| formula | space group | system | theory | result |
|---|---|---|---|---|
| SnSbAs | Imm2 | 119Sn Mössbauer spectrum | r2SCAN+rVV10 | Sn Mössbauer isomer shift with respect to CaSnO3 or SnO2 2.47 mm/s; Sn Mössbauer ΔEQ 0.23 mm/s; tin electric field gradient (Vzz) -2.77 ×10²¹ V/m²; EFG asymmetry parameter η at the Sn site 0.30 |
| Na2GeTeS4 | I-4 | - | r2SCAN | ⟨q_Bader⟩(Na) 0.86 e; ⟨q_Bader⟩(Ge) 1.40 e; ⟨q_Bader⟩(Te) 0.58 e; ⟨q_Bader⟩(S) -0.92 e |
| C12H24Cl2CuN4O18Sr2 | P-1 | - | r2SCAN+rVV10 | μ_Cu 0.68 Bohr magnetons |
| NbRuAs | Pnma | - | r2SCAN | size of the Ru NMR quadrupolar coupling CQ 12.9 MHz; highest zero-field quadrupole resonance frequency of the Ru nuclei 3.75 MHz; arsenic electric field gradient (Vzz) 1.69 ×10²¹ V/m²; EFG asymmetry parameter η at the As site 0.59; size of the As NMR quadrupolar coupling CQ 12.7 MHz; highest zero-field quadrupole resonance frequency of the As nuclei 6.71 MHz |